First-principles data

The (110) surface of TiSnO4 (P-421m) was studied in RPBE, where its ΔE_ads(H₂O) at the RPBE level equals -0.48 eV.

The (001) face of Pt₂Cu₂Be intermetallic (I4/mmm, #139) (slab: large) was studied in RPBE, where its ΔE_ads(H₂O) at the RPBE level equals -0.11 eV, its ΔE_ads(NH₃) at the RPBE level equals -0.35 eV and its E_ads(H₂O) − E_ads(NH₃) (RPBE) equals 0.237 eV.

The (021) surface of SrRu3O9 (P21/m) was studied in RPBE, where its ΔE_ads(H₂O) at the RPBE level equals -0.62 eV.

Within RPBE, the (115) face of Ni₁₅Zn₄Al intermetallic (P4/mmm, #123) (slab: large) is found to have a ΔE_ads(H₂O) at the RPBE level of -0.06 eV, a ΔE_ads(NH₃) at the RPBE level of -0.35 eV and an E_ads(H₂O) − E_ads(NH₃) (RPBE) of 0.289 eV.

Within RPBE, the (11-20) surface of TmBiTe3 (R3m) is found to have a ΔE_ads(H₂O) at the RPBE level of -0.98 eV.

Within RPBE, the (110) surface of Y12Ni6Cd (Im-3) (slab: large) is found to have a ΔE_ads(H₂O) at the RPBE level of -0.68 eV, a ΔE_ads(NH₃) at the RPBE level of -0.70 eV and an E_ads(H₂O) − E_ads(NH₃) (RPBE) of 0.023 eV.

The (0001) face of indium phosphide InP₃ (R-3m, #166) was studied in RPBE, where its ΔE_ads(H₂O) at the RPBE level equals -0.36 eV, its ΔE_ads(NH₃) at the RPBE level equals -0.63 eV and its E_ads(H₂O) − E_ads(NH₃) (RPBE) equals 0.27 eV.

Within RPBE, the (110) surface of V2WO6 (P42/mnm) (slab: large) is found to have a ΔE_ads(H₂O) at the RPBE level of -0.47 eV.

The (111) face of LuIr₇ intermetallic (Fm-3m, #225) (slab: large) was studied in RPBE, where its ΔE_ads(H₂O) at the RPBE level equals -0.67 eV, its ΔE_ads(NH₃) at the RPBE level equals -0.86 eV and its E_ads(H₂O) − E_ads(NH₃) (RPBE) equals 0.18 eV.

Within RPBE, the (102) face of magnesium zinc telluride Mg₃ZnTe₄ (I-42m, #121) is found to have a ΔE_ads(H₂O) at the RPBE level of -0.75 eV.

The (111) surface of TcIr7 (Fm-3m) (slab: large) was studied in RPBE, where its ΔE_ads(H₂O) at the RPBE level equals -0.43 eV, its ΔE_ads(NH₃) at the RPBE level equals -0.97 eV and its E_ads(H₂O) − E_ads(NH₃) (RPBE) equals 0.54 eV.